{"formula": "PdAg4Cd2In", "sg": "R-3m", "case": "at 1.5 GPa", "xc": "PBE", "relative change in volume ΔV/V0 [%]": -1.736}
{"formula": "GeSi₂O₆", "sg": "#21", "case": "uniaxial [001] strain of -2.25%, laterally clamped", "xc": "HSE06@PBE", "calculated band-gap energy [eV]": 6.69}